{"compound": "Pb5Sb", "space_group": "#155", "method": "DFT (LDA)", "average DOS within approximately ±0.2 eV of the Fermi level [states/eV per atom]": 0.487}
{"compound": "α-MoSi2 (001)", "system": "film thickness 7.8 Å", "method": "DFT-PBEsol", "mean nearest-neighbor separation [Å]": 2.521, "slab thickness d between the centres of the outermost atoms [Å]": 6.264, "separation of the closest pair of atoms [Å]": 2.504}